formula; case; method; remark; thermodynamic transition level ε(+1/-1) referenced to the valence band maximum of monoclinic HfO₂ [eV]
an O vacancy with added H near the interface of monoclinic HfO2(001) on amorphous SiO2; 0.7 Å into the monoclinic HfO2 from interface 1; HSE06 hybrid DFT; "one site in one model; includes a wider rearrangement of the stack; its rebonding leaves an atom further out short of a bond; this method missed its lab check"; 4.76